Computed values

Formula, Space group, Case, Method, Remark, Result
orthorhombic BaSi2, "Pnma, No. 62", -, HSE06+SOC, -, intrinsic b-axis thermopower at 600 K -447 uV/K
AuMg3Sr, "P21/m, No. 11", 197Au Mössbauer parameters, r²SCAN, -, quadrupole splitting (QS) at the Au site -2.16 mm/s; main component Vzz of the EFG tensor at Au -18.5 ×10²¹ V/m²; Au quadrupolar asymmetry parameter ηQ 0.81
Bi2SSe2, "R-3m, No. 166", conduction electrons, HSE06+SOC, -, absolute Seebeck coefficient S(T = 900 K) at doping level N = 1e+18 cm⁻³ -68 uV/K
Au3CaPt2, "P6/mmm, No. 191", -, r²SCAN, -, main component Vzz of the EFG tensor at Pt -10.3 ×10²¹ V/m²; Pt quadrupolar asymmetry parameter ηQ 0.00
Sc4CSb2, I4/mmm, -, r²SCAN, -, magnetic Curie temperature 127 K
F8In2TlW, "C2/m, No. 12", -, r2SCAN+U shifted to the HSE06 gap, -, coefficient of direct absorption for 589 nm light 5.7 per μm
YFe2Co2, I4/mmm, -, r2SCAN+SOC, -, mL(Y) with spins along the c direction -0.008 Bohr magnetons; mL(Fe) with spins along the c direction 0.055 Bohr magnetons; local orbital moment on Y for spin quantisation along the a axis -0.010 Bohr magnetons; local orbital moment on Fe for spin quantisation along the a axis 0.050 Bohr magnetons
Ni3Pt2, "Pm, No. 6", -, r2SCAN+SOC, -, E_MAE 0.16 meV per magnetic atom; magnetic anisotropy field HK 5.3 T
TiPdPtGa, I-4m2, -, r²SCAN, -, main component Vzz of the EFG tensor at Pt -4.27 ×10²¹ V/m²; Pt quadrupolar asymmetry parameter ηQ 0.00
YAgSe2, P212121, -, HSE06+SOC, -, "Seebeck tensor component Saa at 900 K without doping -517 uV/K; intrinsic b-axis thermopower at 900 K 632 uV/K; Sc (undoped, 900 K) 811 uV/K"
CaIrGe2, Immm, 193Ir Mössbauer spectrum, r²SCAN, -, quadrupole splitting (QS) at the Ir site -3.51 mm/s; main component Vzz of the EFG tensor at Ir -22.0 ×10²¹ V/m²; Ir quadrupolar asymmetry parameter ηQ 0.45
Zn4B6O13, I-43m, "Mn on Zn's site, in the growth that favours it most", r2SCAN with HSE06 band edges, -, formation energy in the 0 charge state with the Fermi level at the valence band maximum 0.05 eV
Mo2Te6W, "P3m1, No. 156", -, HSE06+SOC, -, intrinsic Seebeck coefficient at 900 K 10 uV/K
GaAs (110)–PtSn4 interface, -, -, r2SCAN with HSE06 band edges, this method failed its lab check, electron injection barrier 0.88 eV; hole injection barrier 0.34 eV
melt-quenched amorphous Ge47Se38Sb15, -, -, r2SCAN with HSE06's shift, "a learned potential made the glass; this method failed a lab check: Tauc gap, between like materials", computed Tauc bandgap Eg 0.594 eV
Au2Rb2Te4U, "C2/m, No. 12", -, r2SCAN+rVV10, -, magnitude of CQ(Au) 520 MHz; highest NQR transition frequency for Au 264 MHz
cubic PbSe (110)/orthorhombic Ca2SiO4 (100), -, -, r2SCAN+rVV10 with HSE06 band edges, this method missed its lab check, ΔEc (film relative to the substrate) -2.73 eV
Bi2MnO8Te, "C2/m, No. 12", -, r2SCAN+U, -, ⟨q_Bader⟩(Bi) 2.17 e; ⟨q_Bader⟩(Mn) 1.82 e; ⟨q_Bader⟩(Te) 3.40 e; ⟨q_Bader⟩(O) -1.20 e
1L-ZrSeS/1L-Bi2Te3, -, -, r2SCAN+rVV10 with HSE06 band edges, -, ΔEc (top layer relative to the bottom layer) 0.352 eV
ordered CuGeAs0.5P1.5, "C2, No. 5", -, r²SCAN, -, square root of the per-axis mean-square displacement (MSD) of Cu at 0 K 0.046 Å; square root of the per-axis mean-square displacement (MSD) of Ge at 0 K 0.042 Å; square root of the per-axis mean-square displacement (MSD) of As at 0 K 0.042 Å; square root of the per-axis mean-square displacement (MSD) of P at 0 K 0.050 Å
CoCrP2, "Pmn21, No. 31", -, r2SCAN+SOC, -, local orbital moment on Cr for spin quantisation along the a axis 0.003 Bohr magnetons; mL(Cr) with spins along the c direction 0.002 Bohr magnetons
Ag6AuF12, "P-1, No. 2", -, r²SCAN, -, elastic constant C36 0.7 GPa
Ca3Mg2Sr2, "Cmmm, No. 65", -, r²SCAN, -, net magnetization 0.00 μ_B/atom
FePd2Pt8, "C2/m, No. 12", -, r2SCAN+SOC, -, orbital moment of Fe with magnetisation in the [0.16 0 1] direction 0.072 Bohr magnetons; m_orb(Fe) for M ∥ [4 0 −1] 0.068 Bohr magnetons
high-temperature BaGeO3, -, "Ba_i, in the growth that favours it most", r2SCAN with HSE06 band edges, further charges may be stable, formation energy in the +2 charge state with the Fermi level at the valence band maximum -3.67 eV
Ti2O2F3, Cc, -, r2SCAN+U, -, Nv at 300 K 4.5e+20 per cm³; spacing between the uppermost valence band and the next one of like spin 0.00 eV; separation of the valence-band edges of the two spin channels 2.65 eV
MnNiPtTa, "Pmmm, No. 47", -, r²SCAN, -, main component Vzz of the EFG tensor at Pt -8.13 ×10²¹ V/m²; Pt quadrupolar asymmetry parameter ηQ 0.71
Bi2Se6Sn3, "R-3m, No. 166", conduction electrons, HSE06+SOC, -, maximum power factor divided by relaxation time at 300 K with a Seebeck coefficient magnitude of at least 100 μV/K 2.3 ×10¹⁰ W/(m K² s); maximum power factor divided by relaxation time at 600 K with a Seebeck coefficient magnitude of at least 100 μV/K 4.5 ×10¹⁰ W/(m K² s)
β-Ga2O3, "C2/m, No. 12", (Sn_Ga–Va_O) defect complex, HSE, Sn_Ga–v_O(+3) is lower with its parts further apart, net magnetic moment of the defect with charge +3 0 Bohr magnetons
AsIrLa, "P63/mmc, No. 194", -, r²SCAN, -, magnitude of CQ(Ir) 571 MHz; highest NQR transition frequency for Ir 286 MHz
Fe2PaWO8, I-4m2, -, HSE, -, computed electronic band gap 1.32 eV
MgNbO6Ta, "P21212, No. 18", -, r²SCAN, -, "Nb rms displacement from equilibrium along a, ⟨u_a²⟩^(1/2), at 298 K 0.056 Å; rms displacement u_rms of Nb along [010] at T = 298 K 0.059 Å; root-mean-square displacement of niobium along the c axis at 298 K 0.059 Å; O rms displacement from equilibrium along a, ⟨u_a²⟩^(1/2), at 298 K 0.072 Å; rms displacement u_rms of O along [010] at T = 298 K 0.075 Å; root-mean-square displacement of oxygen along the c axis at 298 K 0.075 Å"